We ran PBEsol on r2SCAN geometries on migration of the Mn interstitial in zirconium (Zr) (P63/mmc) (remark: the same calculation in r2SCAN missed its lab check) and found that its E_saddle,max − E_sub is 0.66 eV.